Simulation summary

plasma-free ALD of ruthenium on (10-15)-oriented ruthenium (first pulse Ru(C6H6)(chd), second pulse CH3OH), doses: 10 Pa for 2 s then 100 Pa for 10 s, with 5 s purges, chd: 1,3-cyclohexadiene by a mean-field microkinetic model on optB88-vdW//rev-vdW-DF2 (worse than guessing on published processes) (remark: this model missed its lab check; every site acts as a step edge in the model; the precursor already loosens a ligand as it lands; the model has no sink for the precursor's carbon, so any that stays limits growth; no growth of Ru, with solid C favoured; that may be false, as this functional puts deposition too far uphill) -> net number of Ru atoms deposited per unit area per cycle at 100 °C 0.00 atoms/nm², net number of Ru atoms deposited per unit area per cycle at 200 °C 0.00 atoms/nm², net number of Ru atoms deposited per unit area per cycle at 400 °C 0.00 atoms/nm²